{"formula": "Yb3SbBr3", "sg": "No. 221", "xc": "r2SCAN+rVV10", "reflectance (450 nm) [%]": 19, "reflectance (550 nm) [%]": 21, "reflectance (633 nm) [%]": 19, "reflectance (650 nm) [%]": 18}
{"formula": "Hf-Zn-Al compound Hf2Zn3Al", "sg": "No. 25", "xc": "r2SCAN meta-GGA", "reflectance (450 nm) [%]": 44, "reflectance (550 nm) [%]": 47, "reflectance (633 nm) [%]": 50, "reflectance (650 nm) [%]": 50}
{"formula": "Pd8TeSe2", "sg": "No. 12", "xc": "r2SCAN meta-GGA", "reflectance (450 nm) [%]": 46, "reflectance (550 nm) [%]": 52, "reflectance (633 nm) [%]": 55, "reflectance (650 nm) [%]": 56}
{"formula": "Sc6Sb2TeSe3", "sg": "No. 12", "xc": "r2SCAN meta-GGA", "reflectance (450 nm) [%]": 34, "reflectance (550 nm) [%]": 30, "reflectance (633 nm) [%]": 32, "reflectance (650 nm) [%]": 33}
{"formula": "Sr-Sc-Pd compound SrScPd2", "sg": "No. 123", "xc": "r2SCAN meta-GGA", "reflectance (450 nm) [%]": 39, "reflectance (550 nm) [%]": 55, "reflectance (633 nm) [%]": 62, "reflectance (650 nm) [%]": 62}
{"formula": "Nb-Rh-In compound NbRhIn", "sg": "No. 194", "xc": "r2SCAN meta-GGA", "reflectance (450 nm) [%]": 62, "reflectance (550 nm) [%]": 61, "reflectance (633 nm) [%]": 61, "reflectance (650 nm) [%]": 60}
{"formula": "Mn-Fe compound MnFe3", "sg": "No. 225", "xc": "r2SCAN meta-GGA", "reflectance (450 nm) [%]": 43, "reflectance (550 nm) [%]": 48, "reflectance (633 nm) [%]": 46, "reflectance (650 nm) [%]": 47}
{"formula": "MnNdGeH", "sg": "No. 129", "xc": "r2SCAN meta-GGA", "reflectance (450 nm) [%]": 48, "reflectance (550 nm) [%]": 49, "reflectance (633 nm) [%]": 46, "reflectance (650 nm) [%]": 46}
{"formula": "Ba-Pd-Zn compound BaPd2Zn", "sg": "No. 59", "xc": "r2SCAN meta-GGA", "reflectance (450 nm) [%]": 41, "reflectance (550 nm) [%]": 48, "reflectance (633 nm) [%]": 53, "reflectance (650 nm) [%]": 54}
{"formula": "Hf2RhSi2", "sg": "P4/mbm", "xc": "r2SCAN meta-GGA", "reflectance (450 nm) [%]": 50, "reflectance (550 nm) [%]": 47, "reflectance (633 nm) [%]": 52, "reflectance (650 nm) [%]": 52}
{"formula": "gold tin antimonide Au3Sn2Sb2", "sg": "No. 12", "xc": "r2SCAN+rVV10", "reflectance (450 nm) [%]": 71, "reflectance (550 nm) [%]": 71, "reflectance (633 nm) [%]": 71, "reflectance (650 nm) [%]": 71}
{"formula": "Pd8AuP2", "sg": "C2/m", "xc": "r2SCAN meta-GGA", "reflectance (450 nm) [%]": 52, "reflectance (550 nm) [%]": 55, "reflectance (633 nm) [%]": 57, "reflectance (650 nm) [%]": 57}
{"formula": "lanthanum silver silicide La2AgSi3", "sg": "No. 44", "xc": "r2SCAN meta-GGA", "reflectance (450 nm) [%]": 46, "reflectance (550 nm) [%]": 46, "reflectance (633 nm) [%]": 50, "reflectance (650 nm) [%]": 50}
{"formula": "manganese gallium boride Mn2GaB2", "sg": "No. 65", "xc": "r2SCAN meta-GGA", "reflectance (450 nm) [%]": 43, "reflectance (550 nm) [%]": 46, "reflectance (633 nm) [%]": 45, "reflectance (650 nm) [%]": 46}
{"formula": "silver sulfide AgS", "sg": "No. 194", "xc": "r2SCAN meta-GGA", "reflectance (450 nm) [%]": 17, "reflectance (550 nm) [%]": 10, "reflectance (633 nm) [%]": 17, "reflectance (650 nm) [%]": 17}
{"formula": "ruthenium iridium telluride RuIrTe6", "sg": "No. 2", "xc": "r2SCAN+rVV10", "reflectance (450 nm) [%]": 55, "reflectance (550 nm) [%]": 50, "reflectance (633 nm) [%]": 47, "reflectance (650 nm) [%]": 47}